* barium nickelate (BaNiO₃) [P6₃mc]: HISS+SOC calculated minimum direct band gap 3.691 eV
* rock-salt calcium selenide: HSE06 calculated minimum direct band gap 4.065 eV; vs measured: smallest direct gap = 4.9 eV (NaCl structure, 2 K, at X)